We ran HSE06 (partly with r2SCAN force constants) + T-matrix and Boltzmann transport on a fluorine substitutional on nitrogen in w-indium(III) nitride (charge state +2, free-carrier scattering neglected, defect concentration 1 × 10²⁰ cm⁻³, directionally averaged) (remark: the same calculation in r2SCAN missed its lab check on dopants that give free carriers; the defect's scattering is probably a little low) and found that its lattice thermal conductivity κ_L at 200 K is 82.7 W/m·K, its lattice thermal conductivity κ_L at 400 K is 44.9 W/m·K and its lattice thermal conductivity κ_L at 600 K is 31.9 W/m·K.

We ran ωB97X-D3(BJ) on gaseous AsO2F⁺ (doublet, cation of: fluorodioxoarsenic) and found that its zero-point energy correction is 0.214 eV.

When an ordered monolayer of the alkene C14H25F3 (Si-H* + R-CH=CH2 → Si-CH2CH2R*, R = 12,12,12-trifluorododecyl) on Si(111), with one H on each top Si atom (3.91 molecules per nm², 2 per cell) is calculated with r2SCAN+rVV10 on rev-vdW-DF2 geometries (remark: this kind of calculation missed its lab check; such changes were mostly too negative), the work function change upon coating (vacuum level shift, no band bending) is 0.38 eV.

When the reaction Si-O + H2O → Si-OH + H-O of one molecule with one Si-O bond in amorphous Al2SiO5 (at one 1.61 Å bond picked for a low transition state, with the attacked Si bonded to 4 O, and the leaving O to 1 Si and 1 Al at an angle of 122° to the bond) is calculated with transition-state theory on r2SCAN+rVV10 (remark: not checked against measurements; a learned potential made the glass; other bonds change too; the search is unsure in glasses with a metal; the attacked bond doesn't fully break; no tunnelling or back reaction), the base-10 logarithm of the per-bond reaction rate in s⁻¹ under equilibrium with the gas phase (p = 1 bar, T = 400 °C) is 7.8 and the base-10 logarithm of the per-bond reaction rate in s⁻¹ under equilibrium with the gas phase (p = 1 bar, T = 900 °C) is 6.6.

When an O atom (neighbours Zn at 1.93 Å (which has 4 O), Ga at 1.94 Å (3 O), In at 2.23 Å (5 O), In at 2.27 Å (6 O); 3.09 Å from the defect) at an O vacancy holding one H (charge 0; as H on metal; the missing O was bonded to 2 Ga and 1 Zn; nearest metals Ga at 1.8 Å, Ga at 2.0 Å, Zn at 2.3 Å, In at 3.4 Å and In at 3.9 Å) in InGaZnO₄ in a low-density amorphous state at 5.24 g/cm³ is calculated with HSE06 on r2SCAN geometries (remark: a learned potential made the glass; it may ionize in a larger cell; this form is never the stable one in HSE06), the spin-up minus spin-down s-electron count in the atomic PAW sphere is 0.005 electrons and the p-orbital spin population in the atom's PAW sphere is 0.031 electrons.

When Zn(C5H7O2)2 at the bare Cu(111) surface (adsorbed without dissociation, 0.67/nm²) is calculated with r2SCAN+rVV10 (remark: this method missed its lab check), the adsorption energy (negative if bound) is -1.85 eV.

We ran transition-state theory on r2SCAN+rVV10 on pentakis(dimethylamido)tantalum adsorbed on a full inhibitor layer of aniline (bound by aniline → C6H6N* + ½ H2; 1.9 per nm²) on clean Ru(0001) surface (surface cell area 1.57 nm², p = 10 Pa) (remark: not checked against measurements; with estimated vibrations) and found that its log10 of the equilibrium fractional coverage of the molecular (non-dissociated) precursor state at 250 °C, ignoring its reactions is -5.6.

We ran r2SCAN+rVV10//rev-vdW-DF2 on CH adlayer on the Si-terminated Mo₅Si₃ (110) facet (surface cell area 1.01 nm²) (remark: not checked against measurements; at best metastable in rev-vdW-DF2) and found that its adsorbate formation energy averaged over the layer, 9.9 nm⁻², with chemical potentials set by CH₄(g) and H₂(g) is 1.45 eV and its adsorbate formation energy averaged over the layer, 11.9 nm⁻², with chemical potentials set by CH₄(g) and H₂(g) is 1.68 eV.